DFT results

[r²SCAN with HSE06 band edges] crystalline Hf3TiN4 on top of a-HfO2, with 2 interfacial O atoms per nm² (remark: a learned potential made the glass; doubtful): Schottky barrier Φ_p = 4.118 eV
[r²SCAN with hybrid band edges] interface between a-Al0.9Zn0.1O1.24N0.14 and 4H-SiC (remark: a learned potential made the glass): hole barrier height = 2.136 eV